First-principles data

PET-MAD-S 1.6 (machine-learned potential) run on In7Sn5 (Pmm2) (remark: doubtful: it relaxed to a cell whose proportions differ from the given one's by over 8%) finished: volume per atom = 27 Å³/atom